[a mean-field microkinetic model on r2SCAN+rVV10//rev-vdW-DF2 (worse than guessing on published processes)] thermal ALD of Mo on Mo(110) from Mo(N(CH3)2)4, then CH3CH2I, then H2, doses: 10 Pa for 2 s then 100 Pa for 10 s then 100 Pa for 10 s, with 5 s purges (remark: this model missed its lab check; the model has no sink for the precursor's carbon, so any that stays limits growth; saturation is unsure, as dense layers rebuild the surface; no growth of Mo, with solid MoC favoured; that may be false, as this functional puts deposition too far uphill; not yet steady): net Mo GPC at 400 °C = 0.00 atoms/nm²